With DFT-r2SCAN, we obtain for hexagonal La₃IrPt₂Ga₃ (space group P-62m) a wavelength (dip in reflectance) of 400 nm and a reflectance (dip in reflectance) of 41 %.
With DFT-r2SCAN, we obtain for Mg2AgIn2 (space group Amm2) a wavelength (dip in reflectance) of 690 nm and a reflectance (dip in reflectance) of 77 %.
Calculations on hexagonal Y₃RuAl₃Si₂ (space group P-62m) with DFT-r2SCAN yield a wavelength (dip in reflectance) of 570 nm and a reflectance (dip in reflectance) of 45 %.
Calculations on cubic ZrRhPdAl (space group F-43m) with DFT-r2SCAN yield a wavelength (dip in reflectance) of 500 nm and a reflectance (dip in reflectance) of 34 %.
With DFT-r2SCAN, we obtain for Sc4PdPt2Zn (space group R-3m) a wavelength (dip in reflectance) of 450 nm and a reflectance (dip in reflectance) of 24 %.
With DFT-r2SCAN, we obtain for hexagonal MgCu₃Zn₃ (space group P6₃/m) a wavelength (dip in reflectance) of 520 nm and a reflectance (dip in reflectance) of 43 %.
Calculations on cubic MgZrRhIr (space group F-43m) with DFT-r2SCAN yield a wavelength (dip in reflectance) of 460 nm and a reflectance (dip in reflectance) of 36 %.
Calculations on tetragonal Sr₂Pt₄As₂P (space group I-4m2) with DFT-r2SCAN yield a wavelength (dip in reflectance) of 520 nm and a reflectance (dip in reflectance) of 37 %.
With DFT-r2SCAN, we obtain for monoclinic Y₃HfZr₂N₆ (space group C2/m) a wavelength (dip in reflectance) of 480 nm and a reflectance (dip in reflectance) of 2 %.
Calculations on tetragonal MgNi₄Si₆ (space group I-42m) with DFT-r2SCAN yield a wavelength (dip in reflectance) of 570 nm and a reflectance (dip in reflectance) of 43 %.
With DFT-r2SCAN, we obtain for hexagonal ErPdTl (space group P-62m) a wavelength (dip in reflectance) of 450 nm and a reflectance (dip in reflectance) of 41 %.
Calculations on LaNiZn2Ga (space group Imm2) with DFT-r2SCAN yield a wavelength (dip in reflectance) of 530 nm and a reflectance (dip in reflectance) of 50 %.
Calculations on CaAuGa3 (space group Cmcm) with DFT-r2SCAN yield a wavelength (dip in reflectance) of 430 nm and a reflectance (dip in reflectance) of 53 %.
Calculations on orthorhombic Mo₂C (space group Pbcn) with DFT-r2SCAN yield a wavelength (dip in reflectance) of 630 nm and a reflectance (dip in reflectance) of 55 %.
With DFT-r2SCAN, we obtain for orthorhombic YZr₂P₃ (space group Immm) a wavelength (dip in reflectance) of 620 nm and a reflectance (dip in reflectance) of 30 %.
Calculations on orthorhombic Sr₂Au₃In₂ (space group Cmcm) with DFT-r2SCAN yield a wavelength (dip in reflectance) of 420 nm and a reflectance (dip in reflectance) of 51 %.
With DFT-r2SCAN, we obtain for Pd2Cu2Al3 (space group R-3m) a wavelength (dip in reflectance) of 560 nm and a reflectance (dip in reflectance) of 27 %.
With DFT-r2SCAN, we obtain for cubic MgNi₆ZnN₂ (space group Fm-3m) a wavelength (dip in reflectance) of 510 nm and a reflectance (dip in reflectance) of 32 %.
With DFT-r2SCAN, we obtain for monoclinic MgInSn (space group P2/m) a wavelength (dip in reflectance) of 420 nm and a reflectance (dip in reflectance) of 76 %.
Calculations on cubic LaAgAuIn (space group F-43m) with DFT-r2SCAN yield a wavelength (dip in reflectance) of 450 nm and a reflectance (dip in reflectance) of 31 %.
Calculations on rhombohedral Sc₅PTe₄ (space group R-3m) with DFT-r2SCAN yield a wavelength (dip in reflectance) of 670 nm and a reflectance (dip in reflectance) of 18 %.
Calculations on tetragonal TiRh₆Ga (space group P4/mmm) with DFT-r2SCAN yield a wavelength (dip in reflectance) of 500 nm and a reflectance (dip in reflectance) of 64 %.
Calculations on tetragonal MgNi₄As₂ (space group P4₂/mnm) with DFT-r2SCAN yield a wavelength (dip in reflectance) of 510 nm and a reflectance (dip in reflectance) of 44 %.
With DFT-r2SCAN, we obtain for rhombohedral La₂AgZn₁₆ (space group R3m) a wavelength (dip in reflectance) of 630 nm and a reflectance (dip in reflectance) of 64 %.
With DFT-r2SCAN, we obtain for tetragonal Ba₂Ag₄Zn₃Al (space group P-4m2) a wavelength (dip in reflectance) of 650 nm and a reflectance (dip in reflectance) of 69 %.
Calculations on cubic PaRu₃H (space group Pm-3m) with DFT-r2SCAN yield a wavelength (dip in reflectance) of 390 nm and a reflectance (dip in reflectance) of 40 %.
Calculations on La3ZnN (space group R-3c) with r2SCAN+rVV10 yield a wavelength (dip in reflectance) of 580 nm and a reflectance (dip in reflectance) of 53 %.
With DFT-r2SCAN, we obtain for cubic La₆Mg₂₃As (space group Fm-3m) a wavelength (dip in reflectance) of 420 nm and a reflectance (dip in reflectance) of 57 %.
Calculations on monoclinic ScTa₂NbC₄ (space group P2/m) with DFT-r2SCAN yield a wavelength (dip in reflectance) of 610 nm and a reflectance (dip in reflectance) of 31 %.
Calculations on rhombohedral CdIn₄Sb₄S (space group R3m) with r2SCAN+rVV10 yield a wavelength (dip in reflectance) of 450 nm and a reflectance (dip in reflectance) of 36 %.
With DFT-r2SCAN, we obtain for cubic Mg₃V₂Al₁₈ (space group Fd-3m) a wavelength (dip in reflectance) of 600 nm and a reflectance (dip in reflectance) of 65 %.
With DFT-r2SCAN, we obtain for orthorhombic NiZn₆ (space group Cmcm) a wavelength (dip in reflectance) of 580 nm and a reflectance (dip in reflectance) of 61 %.